Computed values

crystal; symmetry; method; remark; result
RbSbTe2; R3m; DFT (r2SCAN); without LO-TO splitting; top optical phonon 153 cm⁻¹
CoAuNa2O4; Cm, monoclinic; DFT-PBEsol; doubtful: it relaxed to a cell whose proportions differ from the given one's by over 8%; bulk modulus 48 GPa
BiTeSe; C2/m; rSCAN; doubtful: it includes the strain energy of another functional's geometry; energy of formation -0.27 eV per atom
Ba2Ge; Fm-3m, cubic; DFT-PBEsol; -; "shear modulus (Hill average) 10.27 GPa; Young's modulus (Hill average) 26.80 GPa; elastic constant C11 46.87 GPa; elastic constant C12 10.94 GPa; elastic constant C44 6.93 GPa; highest zone-centre vibration of the computed cell 126.5 cm⁻¹"